{"compound": "Na₂HI", "space_group": "P4/mmm, no. 123", "method": "HSE06@PBE", "calculated band gap [eV]": 3.72}
{"compound": "Rb₂PtTe₂", "space_group": "Immm, no. 71", "method": "HSE06@PBE", "calculated band gap [eV]": 1.49}